First-principles data

Formula; Space group; Case; Theory; Strain-induced change in total energy [meV per atom]; Average of the two in-plane principal stresses (tension taken as positive) [GPa]
AlIn3ScN5; Imm2; under biaxial strain of +1% in the (001) plane; r2SCAN; 1.183; 1.344